Calculated properties

## O-precovered Ru(0001) (0.25 ML, hcp sites, 2×2), surface Ru atom (bonded to H, O and 9 Ru; 1.1 Å below the adsorbate-free surface's top heavy atom; one of 2 alike) beside the adsorbed product of the step N2H4 → NHNH2* + H* (N2H4 dissociates at a bond to H), surface concentration Γ = 0.99 nm⁻²
RPBE ΔSCF on r²SCAN+rVV10 geometries results
remark: the product may have lower forms
Ru 3d5/2 BE (vs. EF, one-point calibration to experiment): 280.06 eV
Ru 3d5/2 core-level shift with respect to the substrate line: 0.06 eV

## clean RuAl(110) slab, surface Ru atom (bonded to H, 6 Al and 4 Ru, and to Si of the adsorbate; 0.1 Å above the adsorbate-free surface's top heavy atom; one of 2 alike) beside reacted SiH3(NMe2) (split into C2H7NSi (on Al and Ru) and 2 × H (on Ru)), surface concentration Γ = 1.00 nm⁻²
PBEsol ΔSCF on r²SCAN+rVV10 geometries results
remark: its lab check passed, but had no case like this; its calibration, in a metal, may not carry over; other products may be lower
Ru 3d5/2 BE (vs. EF, one-point calibration to experiment): 278.92 eV